We ran r2SCAN shifted to the HSE06 gap on Zn7O2(AsO6)(AsO4) (Imma, No. 74) and found that its calculated energy difference ΔE (absorption onset minus band gap) is 1.41 eV, its direct absorption onset at α = 10 μm⁻¹ is 4.96 eV, its direct absorption coefficient at 589 nm is 0.00 per μm and its theoretical maximum power conversion efficiency of a 0.5 μm thick solar cell from direct absorption is 0.2 %.

We ran r2SCAN shifted to the HSE06 gap on lithium manganese hafnium sulfide (Li2MnHfS4) (P2/m, No. 10) and found that its calculated energy difference ΔE (absorption onset minus band gap) is 0.97 eV, its direct absorption onset at α = 10 μm⁻¹ is 2.73 eV, its direct absorption coefficient at 589 nm is 0.18 per μm and its theoretical maximum power conversion efficiency of a 0.5 μm thick solar cell from direct absorption is 11.0 %.

When Pb4O2SBr2 (C2/m, No. 12) is calculated with r2SCAN+rVV10 shifted to the HSE06 gap, the calculated energy difference ΔE (absorption onset minus band gap) is 0.15 eV, the direct absorption onset at α = 10 μm⁻¹ is 3.24 eV, the direct absorption coefficient at 589 nm is 0.00 per μm and the theoretical maximum power conversion efficiency of a 0.5 μm thick solar cell from direct absorption is 10.8 %.

When YAgTeSe (Cmm2, No. 35) is calculated with r2SCAN+rVV10 shifted to the HSE06 gap, the calculated energy difference ΔE (absorption onset minus band gap) is 0.55 eV, the direct absorption onset at α = 10 μm⁻¹ is 2.56 eV, the direct absorption coefficient at 589 nm is 3.4 per μm and the theoretical maximum power conversion efficiency of a 0.5 μm thick solar cell from direct absorption is 16.9 %.

When strontium calcium telluride (SrCa2Te3) (P-3m1, No. 164) is calculated with r2SCAN shifted to the HSE06 gap + SOC, the calculated energy difference ΔE (absorption onset minus band gap) is 1.10 eV, the direct absorption onset at α = 10 μm⁻¹ is 3.37 eV, the direct absorption coefficient at 589 nm is 0.00 per μm and the theoretical maximum power conversion efficiency of a 0.5 μm thick solar cell from direct absorption is 1.9 %.

We ran r2SCAN+rVV10 shifted to the HSE06 gap on GaSbI (C2/m, No. 12) and found that its calculated energy difference ΔE (absorption onset minus band gap) is 0.31 eV, its direct absorption onset at α = 10 μm⁻¹ is 2.16 eV, its direct absorption coefficient at 589 nm is 7.5 per μm and its theoretical maximum power conversion efficiency of a 0.5 μm thick solar cell from direct absorption is 25.7 %.

When monoclinic UMo5O16 is calculated with r2SCAN+U shifted to the HSE06 gap, the calculated energy difference ΔE (absorption onset minus band gap) is 0.14 eV, the direct absorption onset at α = 10 μm⁻¹ is 2.36 eV, the direct absorption coefficient at 589 nm is 1.4 per μm and the theoretical maximum power conversion efficiency of a 0.5 μm thick solar cell from direct absorption is 23.2 %.

We ran r2SCAN+rVV10 shifted to the HSE06 gap on Ba2Ca2BiAsO (I4mm) and found that its calculated energy difference ΔE (absorption onset minus band gap) is 0.02 eV, its direct absorption onset at α = 10 μm⁻¹ is 2.54 eV, its direct absorption coefficient at 589 nm is 6.9 per μm and its theoretical maximum power conversion efficiency of a 0.5 μm thick solar cell from direct absorption is 28.4 %.

We ran r2SCAN+rVV10 shifted to the HSE06 gap on C4H12N6O4S2 (C2/c, No. 15) and found that its calculated energy difference ΔE (absorption onset minus band gap) is 0.16 eV, its direct absorption onset at α = 10 μm⁻¹ is 3.21 eV, its direct absorption coefficient at 589 nm is 0.00 per μm and its theoretical maximum power conversion efficiency of a 0.5 μm thick solar cell from direct absorption is 2.6 %.

When Cs4Ag2AsP (Amm2, No. 38) is calculated with r2SCAN+rVV10 shifted to the HSE06 gap, the calculated energy difference ΔE (absorption onset minus band gap) is 0.25 eV, the direct absorption onset at α = 10 μm⁻¹ is 2.28 eV, the direct absorption coefficient at 589 nm is 3.1 per μm and the theoretical maximum power conversion efficiency of a 0.5 μm thick solar cell from direct absorption is 23.9 %.

We ran r2SCAN+rVV10 shifted to the HSE06 gap on thallium scandium neptunium sulfide (Tl2Sc2NpS6) (C2/m, No. 12) and found that its calculated energy difference ΔE (absorption onset minus band gap) is 0.36 eV, its direct absorption onset at α = 10 μm⁻¹ is 3.04 eV, its direct absorption coefficient at 589 nm is 0.00 per μm and its theoretical maximum power conversion efficiency of a 0.5 μm thick solar cell from direct absorption is 11.8 %.

When potassium copper scandium sulfide (KCuSc2S4) (Cmcm, No. 63) is calculated with r2SCAN shifted to the HSE06 gap, the calculated energy difference ΔE (absorption onset minus band gap) is 0.42 eV, the direct absorption onset at α = 10 μm⁻¹ is 3.04 eV, the direct absorption coefficient at 589 nm is 1.4 per μm and the theoretical maximum power conversion efficiency of a 0.5 μm thick solar cell from direct absorption is 16.2 %.

When praseodymium neodymium nitride (PrNd4N5) (I4, No. 79) is calculated with r2SCAN shifted to the HSE06 gap (remark: 4f levels left out), the calculated energy difference ΔE (absorption onset minus band gap) is 0.07 eV, the direct absorption onset at α = 10 μm⁻¹ is 1.22 eV, the direct absorption coefficient at 589 nm is 26 per μm and the theoretical maximum power conversion efficiency of a 0.5 μm thick solar cell from direct absorption is 20.2 %.

We ran r2SCAN shifted to the HSE06 gap on rubidium lead vanadium oxide (RbPbVO5) (C2/c, No. 15) and found that its calculated energy difference ΔE (absorption onset minus band gap) is 0.25 eV, its direct absorption onset at α = 10 μm⁻¹ is 3.62 eV, its direct absorption coefficient at 589 nm is 0.00 per μm and its theoretical maximum power conversion efficiency of a 0.5 μm thick solar cell from direct absorption is 8.1 %.

When lithium bismuth sulfide (Li5BiS4) (Immm, No. 71) is calculated with r2SCAN shifted to the HSE06 gap + SOC, the calculated energy difference ΔE (absorption onset minus band gap) is 0.34 eV, the direct absorption onset at α = 10 μm⁻¹ is 2.96 eV, the direct absorption coefficient at 589 nm is 0.00 per μm and the theoretical maximum power conversion efficiency of a 0.5 μm thick solar cell from direct absorption is 15.1 %.

When potassium scandium neptunium selenide (K2ScNpSe4) (P2/m, No. 10) is calculated with r2SCAN+rVV10 shifted to the HSE06 gap, the calculated energy difference ΔE (absorption onset minus band gap) is 0.04 eV, the direct absorption onset at α = 10 μm⁻¹ is 2.06 eV, the direct absorption coefficient at 589 nm is 13 per μm and the theoretical maximum power conversion efficiency of a 0.5 μm thick solar cell from direct absorption is 30.4 %.